Simulation summary

Within r2SCAN+rVV10, Fe/Au(111) (single adatom, B step, triangular microfacet) is found to have a first-neighbor distance to Au at the foot of the step of 2.49 Å, a Bader charge at the step's foot of 0.77 e and a magnitude of the Hirshfeld spin moment at the step's foot of 3.43 μ_B.